{"formula": "amorphous InGaZnO4", "case": "O atom (bonded to 2 In and 1 Ga; 3.17 Å from the defect) at interstitial H (charge +1; as a hydroxyl; nearest metals Zn at 2.5 Å, Ga at 2.5 Å, In at 2.6 Å, In at 3.4 Å and In at 3.4 Å)", "xc": "LAK on r2SCAN geometries", "remark": "such values missed their lab check; a learned potential made the glass", "C_Q (e²qQ/h) of ¹⁷O [MHz]": 5.30}
{"formula": "In-Ga-Zn oxide (amorphous, 3:1:2 metal atomic ratio)", "case": "O atom (bonded to 3 In and 1 Zn at 2.07 to 2.36 Å), undefected host, quenched structure no. 5", "xc": "DFT (r2SCAN)", "remark": "such values missed their lab check; a learned potential made the glass", "C_Q (e²qQ/h) of ¹⁷O [MHz]": -3.08, "EFG asymmetry parameter η": 0.45}
{"formula": "amorphous In-Zn oxide (In:Zn = 1:2)", "case": "O atom (bonded to 1 In and 3 Zn at 1.93 to 2.14 Å), defect-free, quenched sample 2", "xc": "DFT (r2SCAN)", "remark": "such values missed their lab check; a learned potential made the glass", "C_Q (e²qQ/h) of ¹⁷O [MHz]": 3.03, "EFG asymmetry parameter η": 0.36}
{"formula": "In-Ga-Zn oxide (amorphous, 2:1:1 metal atomic ratio)", "case": "O atom (bonded to 2 In and 1 Ga; 3.87 Å from the defect) at interstitial H (charge +1; as a hydroxyl; nearest metals Zn at 2.3 Å, Ga at 2.4 Å, Zn at 2.9 Å, Zn at 3.0 Å and In at 3.0 Å)", "xc": "HSE06 on r2SCAN geometries", "remark": "such values missed their lab check; a learned potential made the glass; the structure isn't a minimum in HSE06", "C_Q (e²qQ/h) of ¹⁷O [MHz]": 5.50}